Computed values

r²SCAN-D4//ωB97X-D3(BJ) run on gas-phase dissociative electron attachment e⁻ + SiF3(dmp) → SiF2(dmp)⁻ (rearranged) + F, dmp: 3-dimethylaminopropyl (remark: not checked against measurements) finished: reaction threshold energy from thermochemistry at 0 K = 5.60 eV
ωB97M-V//ωB97X-D3(BJ) run on dissociation of an isolated WHF2 molecule into WHF and F⁻ upon capture of a free electron (remark: not checked against measurements; a ground state's spin is unsure) finished: reaction threshold energy from thermochemistry at 0 K = 2.55 eV
CCSD(T)//ωB97X-D3(BJ) run on free-electron attachment to vapor-phase CHF=CH with dissociation into C2HF and H⁻, parent molecule: 2-fluorovinyl radical (remark: not checked against measurements) finished: reaction threshold energy from thermochemistry at 0 K = 1.31 eV
ωB97M-V//ωB97X-D3(BJ) run on the gas-phase ion-pair formation e⁻ + NbI4 → NbI3⁺ + I⁻ + e⁻ (remark: not checked against measurements) finished: reaction threshold energy from thermochemistry at 0 K = 7.33 eV
ωB97M-V//ωB97X-D3(BJ) run on dissociative electron capture by gaseous IrO2Br to give IrO2⁻ and atomic bromine (remark: not checked against measurements) finished: reaction threshold energy from thermochemistry at 0 K = -0.71 eV
PBE0-D3(BJ)//ωB97X-D3(BJ) run on gas-phase dissociative electron attachment e⁻ + RuCp → Ru⁻ + Cp (remark: not checked against measurements; an atom's spin-orbit lowering may be too small) finished: reaction threshold energy from thermochemistry at 0 K = 2.31 eV
B2GP-PLYP-D3(BJ)//ωB97X-D3(BJ) run on the gas-phase dissociative ionization e⁻ + Si(OH)2(OEt)2 → Si(OH)(OEt)2 + OH⁺ + 2 e⁻ (remark: not checked against measurements) finished: reaction threshold energy from thermochemistry at 0 K = 18.76 eV
ωB97M-V//ωB97X-D3(BJ) run on gas-phase dissociative ionization e⁻ + Ir(hfac)(CO)2 → Ir(hfac)(CO)⁺ + CO + 2 e⁻, hfac: hexafluoroacetylacetonato (remark: not checked against measurements; far from the other functionals) finished: reaction threshold energy from thermochemistry at 0 K = 11.04 eV
r²SCAN-D4//ωB97X-D3(BJ) run on gas-phase electron-impact dissociative ionization Mn(OAc)2 + e⁻ → OAc⁺ (rearranged) + Mn(OAc) + 2e⁻ (remark: not checked against measurements) finished: reaction threshold energy from thermochemistry at 0 K = 12.46 eV
ωB97M-V//ωB97X-D3(BJ) run on dissociative electron capture by gaseous CoFCl2 to give CoCl2⁻ and atomic fluorine (remark: not checked against measurements) finished: reaction threshold energy from thermochemistry at 0 K = 0.10 eV
r²SCAN-D4//ωB97X-D3(BJ) run on electron-impact ion-pair formation from gas-phase WOBr3 giving WBr3⁺ and O⁻ (remark: not checked against measurements; a ground state's spin is unsure) finished: reaction threshold energy from thermochemistry at 0 K = 13.59 eV
ωB97M-V//ωB97X-D3(BJ) run on the gas-phase dissociative electron attachment e⁻ + MnCl(CO)4 → MnCl(CO)3⁻ + CO (remark: not checked against measurements; the double hybrid and the other functionals disagree) finished: reaction threshold energy from thermochemistry at 0 K = -1.01 eV
ωB97M-V//ωB97X-D3(BJ) run on Cl-atom loss on electron ionization of gaseous TaCl4(NSi2H6) (products: TaCl3(NSi2H6)⁺ + Cl + 2 e⁻) (remark: not checked against measurements) finished: reaction threshold energy from thermochemistry at 0 K = 10.31 eV
ωB97M-V//ωB97X-D3(BJ) run on gas-phase dissociative electron attachment e⁻ + Sn(OtBu)2 → Sn(OtBu) + OtBu⁻ (remark: not checked against measurements) finished: reaction threshold energy from thermochemistry at 0 K = 1.79 eV
B2GP-PLYP-D3(BJ)//ωB97X-D3(BJ) run on gas-phase dissociative ionization e⁻ + Mo(NtBu)Cl2 → MoCl2⁺ + NtBu + 2 e⁻ (remark: not checked against measurements) finished: reaction threshold energy from thermochemistry at 0 K = 13.85 eV
PBE0-D3(BJ)//ωB97X-D3(BJ) run on reaction WCl(NH2)(g) + e⁻ → WCl(g) + NH2⁻(g) (remark: not checked against measurements; a ground state's spin is unsure) finished: reaction threshold energy from thermochemistry at 0 K = 3.58 eV
r²SCAN-D4//ωB97X-D3(BJ) run on gas-phase ion-pair formation e⁻ + Al(iPr)Cl → AlCl⁻ + iPr⁺ + e⁻ (remark: not checked against measurements) finished: reaction threshold energy from thermochemistry at 0 K = 8.24 eV
r²SCAN-D4//ωB97X-D3(BJ) run on gas-phase dissociative electron attachment e⁻ + Ga(vinyl)3 → Ga(vinyl)2⁻ + C2H3 (remark: not checked against measurements) finished: reaction threshold energy from thermochemistry at 0 K = 2.19 eV
ωB97M-V//ωB97X-D3(BJ) run on gas-phase dissociative ionization e⁻ + Ru(allyl)Br(CO)3 → RuBr(CO)3⁺ + allyl + 2 e⁻ (remark: not checked against measurements) finished: reaction threshold energy from thermochemistry at 0 K = 10.56 eV
r²SCAN-D4//ωB97X-D3(BJ) run on gas-phase ion-pair formation e⁻ + RuCpCl(CO) → RuCpCl⁻ + CO⁺ + e⁻ (remark: not checked against measurements; a ground state's spin is unsure) finished: reaction threshold energy from thermochemistry at 0 K = 14.87 eV
CCSD(T)//ωB97X-D3(BJ) run on F-atom loss on electron ionization of gaseous GeF2I2 (products: GeFI2⁺ + F + 2 e⁻) (remark: not checked against measurements) finished: reaction threshold energy from thermochemistry at 0 K = 13.06 eV
B2GP-PLYP-D3(BJ)//ωB97X-D3(BJ) run on dissociation of an isolated InCl2I molecule into InCl2 and I⁻ upon capture of a free electron (remark: not checked against measurements) finished: reaction threshold energy from thermochemistry at 0 K = -0.27 eV
PBE0-D3(BJ)//ωB97X-D3(BJ) run on dissociation of an isolated IrO2I2 molecule into IrO2I and I⁻ upon capture of a free electron (remark: not checked against measurements) finished: reaction threshold energy from thermochemistry at 0 K = -2.23 eV
PBE0-D3(BJ)//ωB97X-D3(BJ) run on gas-phase dissociative ionization e⁻ + AlMe(OH)2 → AlMe(OH) + OH⁺ + 2 e⁻ (remark: not checked against measurements) finished: reaction threshold energy from thermochemistry at 0 K = 18.25 eV
CCSD(T)//ωB97X-D3(BJ) run on electron-induced dipolar dissociation (DD) of an isolated SnS molecule into Sn⁺ and S⁻ (remark: not checked against measurements) finished: reaction threshold energy from thermochemistry at 0 K = 9.92 eV
B2GP-PLYP-D3(BJ)//ωB97X-D3(BJ) run on electron-impact ion-pair formation from gas-phase IrO2I2 giving IrOI2⁺ and O⁻ (remark: not checked against measurements; spin-contaminated; a ground state's spin is unsure) finished: reaction threshold energy from thermochemistry at 0 K = 10.50 eV
r²SCAN-D4//ωB97X-D3(BJ) run on reaction ScI2(OH)(g) + e⁻ → ScI2(g) + OH⁻(g) (remark: not checked against measurements) finished: reaction threshold energy from thermochemistry at 0 K = 3.94 eV
r²SCAN-D4//ωB97X-D3(BJ) run on ionizing electron–FeH(CO)3 collision in the gas phase that yields the FeH(CO)2 cation, a neutral CO fragment and 2 free electrons (remark: not checked against measurements; a ground state's spin is unsure; a structure keeps a stray imaginary mode) finished: reaction threshold energy from thermochemistry at 0 K = 9.79 eV
B2GP-PLYP-D3(BJ)//ωB97X-D3(BJ) run on F⁺ fragment ion production via e⁻ + C6F14 → CF3CF2CFCF2CF2CF3 + F⁺ + 2e⁻ in the gas phase, parent molecule: perfluorohexane (remark: this method's mean absolute error is over its lab check's limit) finished: reaction threshold energy from thermochemistry at 0 K = 22.08 eV
ωB97M-V//ωB97X-D3(BJ) run on gas-phase dissociative attachment (e + GeH3(SiH3) → SiH3 + GeH3⁻) (remark: not checked against measurements) finished: reaction threshold energy from thermochemistry at 0 K = 1.47 eV
CCSD(T)//ωB97X-D3(BJ) run on the gas-phase dissociative ionization e⁻ + AlH3(NH3) → AlH3 + NH3⁺ + 2 e⁻ (remark: not checked against measurements) finished: reaction threshold energy from thermochemistry at 0 K = 11.26 eV
B2GP-PLYP-D3(BJ)//ωB97X-D3(BJ) run on the gas-phase dissociative ionization e⁻ + V(NH2)2 → V(NH2) + NH2⁺ + 2 e⁻ (remark: not checked against measurements) finished: reaction threshold energy from thermochemistry at 0 K = 14.85 eV